Calculated properties

Calculations on molybdenum deposition on the (321) face of molybdenum via thermal ALD half-cycles of Mo(N(CH3)2)4 and HCOOH (doses: 10 Pa for 2 s then 100 Pa for 10 s, with 5 s purges) with a mean-field microkinetic model on optB88-vdW//rev-vdW-DF2 (worse than guessing on published processes) (remark: this model missed its lab check; every site acts as a step edge in the model; the model has no sink for the precursor's carbon, so any that stays limits growth; saturation is unsure, as dense layers rebuild the surface; self-limited growth) yield a net Mo growth per cycle (400 °C) of 1.9 atoms/nm².